* WTa3O8 (Cmmm): revPBE density of states N(E) averaged over approximately EF ± 0.4 eV 0.447 states/eV per atom
* Ti2WMoS8 (P3m1), +2.4% shear strain between [1-100] and [11-20]: GGA-PBE density of states N(E) averaged over approximately EF ± 0.4 eV 0.190 states/eV per atom
* TiCr2Ta3C6 (P3): LDA density of states N(E) averaged over approximately EF ± 0.4 eV 0.505 states/eV per atom
* TaHf5C4Si2 (P-3m1): LDA density of states N(E) averaged over approximately EF ± 0.4 eV 0.264 states/eV per atom
* Ru2Co2NiSi10 (R3m): r²SCAN density of states N(E) averaged over approximately EF ± 0.4 eV 0.314 states/eV per atom
* TiIrNi2Si8 (Cmmm): GGA-PBE density of states N(E) averaged over approximately EF ± 0.4 eV 0.329 states/eV per atom
* AlB5N4As2 (P3m1), on the lattice of AlB5N4P2: vdW-DF-cx density of states N(E) averaged over approximately EF ± 0.4 eV 0.273 states/eV per atom
* ReSnS2Te2 (Imm2): GGA-PBEsol density of states N(E) averaged over approximately EF ± 0.4 eV 0.403 states/eV per atom
* W3MoGe3Si5 (P4mm), +2.4% biaxial strain parallel to (001): WC density of states N(E) averaged over approximately EF ± 0.4 eV 0.158 states/eV per atom
* Ti3CrMo2N6 (P-6), +1.5% biaxial strain parallel to (0001): RPBE density of states N(E) averaged over approximately EF ± 0.4 eV 0.303 states/eV per atom, DOS spin polarization near EF 33.44 %, highest spin moment of any atom 0.887 Bohr magnetons
* TiNbAl2 (Amm2): SCAN density of states N(E) averaged over approximately EF ± 0.4 eV 0.593 states/eV per atom
* W3NbS4Te4 (P3m1), (0001) in-plane biaxial strain of +2.4%, no out-of-plane cell relaxation: r2SCAN+D3(BJ) (remark: doubtful) density of states N(E) averaged over approximately EF ± 0.4 eV 0.222 states/eV per atom
* NbW3S2Se6 (P3m1): vdW-DF density of states N(E) averaged over approximately EF ± 0.4 eV 0.232 states/eV per atom
* ordered TaSe1.75S0.25 (Cm): PBE+D3(BJ) density of states N(E) averaged over approximately EF ± 0.4 eV 0.627 states/eV per atom
* Re2PtGa (Pmmm): LDA density of states N(E) averaged over approximately EF ± 0.4 eV 0.815 states/eV per atom
* CoNi2B3 (Amm2): r²SCAN density of states N(E) averaged over approximately EF ± 0.4 eV 0.362 states/eV per atom
* Nb2MoRu9 (P4/mmm): optB88-vdW density of states N(E) averaged over approximately EF ± 0.4 eV 1.048 states/eV per atom
* NbTi3O8 (Pmm2), +1.2% biaxial strain parallel to (010): PW91 (remark: doubtful) density of states N(E) averaged over approximately EF ± 0.4 eV 0.326 states/eV per atom
* BaFe2S3 (Cmcm): GGA-PBE (remark: doubtful) density of states N(E) averaged over approximately EF ± 0.4 eV 0.665 states/eV per atom
* Mn3AlC (Pm-3m), magnetic ordering: ferromagnetic: LDA (VWN) density of states N(E) averaged over approximately EF ± 0.4 eV 0.943 states/eV per atom, DOS spin polarization near EF -21.69 %, highest spin moment of any atom 1.197 Bohr magnetons [experimental value: Mn3AlC (perovskite type, Pm-3m): ordered moment = 1.25 μB (for Mn)]
* pyrochlore Cd2Os2O7, -3% [111] uniaxial strain, lateral dimensions fixed: r²SCAN density of states N(E) averaged over approximately EF ± 0.4 eV 0.542 states/eV per atom, total energy per atom referenced to zero strain 12.01 meV/atom, applied uniaxial stress (σ > 0 for tension) -10.29 GPa
* HfZrTi2Si8 (Amm2), -1% biaxial strain in the (001) plane: GGA-PBEsol density of states N(E) averaged over approximately EF ± 0.4 eV 0.260 states/eV per atom, total energy per atom referenced to zero strain 3.227 meV/atom, mean in-plane normal stress in the tension-positive convention -3.386 GPa
* Ta2W2Ge3Si5 (Pm), +3.6% [001] uniaxial strain, lateral dimensions fixed: GGA-PBEsol density of states N(E) averaged over approximately EF ± 0.4 eV 0.276 states/eV per atom, total energy per atom referenced to zero strain 23.59 meV/atom, applied uniaxial stress (σ > 0 for tension) 13.75 GPa
* CoPtSi2 (Pm): GGA-PBEsol density of states N(E) averaged over approximately EF ± 0.4 eV 0.255 states/eV per atom
* GeSSe (P21/m): LDA density of states N(E) averaged over approximately EF ± 0.4 eV 0.205 states/eV per atom
* V3Nb3CN5 (Cm): GGA-PBEsol density of states N(E) averaged over approximately EF ± 0.4 eV 0.412 states/eV per atom
* Ta3Co8Al (R3m): PW91 density of states N(E) averaged over approximately EF ± 0.4 eV 1.355 states/eV per atom
* Pd2Si (Pnma): r2SCAN+rVV10 density of states N(E) averaged over approximately EF ± 0.4 eV 0.186 states/eV per atom
* TiCoSi (Pnma): LAK (remark: doubtful: the average over energy may be far from the value at the Fermi level itself, and can even change the other way) density of states N(E) averaged over approximately EF ± 0.4 eV 0.694 states/eV per atom
* HfTa5C6 (C2/m), +2.25% shear strain between [010] and [001]: GGA-PBE density of states N(E) averaged over approximately EF ± 0.4 eV 0.300 states/eV per atom, total energy per atom referenced to zero strain 3.947 meV/atom, tangential stress 4.917 GPa
* CrNbVN3 (P-62m): GGA-PBE density of states N(E) averaged over approximately EF ± 0.4 eV 0.367 states/eV per atom, DOS spin polarization near EF 28.12 %, highest spin moment of any atom 1.140 Bohr magnetons, energy relative to the P-6 ordering -5.045 meV/atom
* Os3NiSb3As5 (Pm), (001) in-plane biaxial strain of -3%, no out-of-plane cell relaxation: optB88-vdW density of states N(E) averaged over approximately EF ± 0.4 eV 0.255 states/eV per atom